DFT results

compound	space group	theory	magnetisation [T]	spin polarisation at Fermi level [%]
Mg14CoCrO16	P4/mmm	r2SCAN+U	0.23	-58
Sc2ZrAl5	I4/mmm	r2SCAN	0.050	24
ZrMnSb2	P-3m1	r2SCAN	0.52	-8
In4CrCl7	C2/m	r2SCAN+U+rVV10	0.12	5